Computed values

Compound  Symmetry  Case  Method  Remark  Result
4H-silicon carbide  #186  nitrogen incorporated on the carbon sublattice neighboring a vacancy on the silicon sublattice, C_h–Si_k site pair, total magnetization 1 μ_B (q = -2) and 0 μ_B (q = -3)  DD-r2SCAN + one-dimensional multiphonon theory with HSE06 coupling  such values missed their lab check badly, and real capture can be far faster  direct multiphonon capture cross-section at 300 K (electron capture at charge -2) 5.4e-20 cm²
m-hafnia  -  carbon incorporated on the oxygen sublattice neighboring lanthanum incorporated on the hafnium sublattice, O site with 3 Hf ligands, mean bond length 2.08 Å, net spin moment 1 μB when the charge is +2 and 2 μB when it is +1, metastable geometry at charge +1  r2SCAN + one-dimensional multiphonon theory with HSE06 coupling  it has rearranged away from the named sites; one charge is never the lowest (negative U); a lower electronic state was found; from an extrapolated curve; other routes probably dominate; such values missed their lab check badly, and real capture can be far faster  direct multiphonon capture cross-section at 300 K (electron capture at charge +2) 2.2e-14 cm²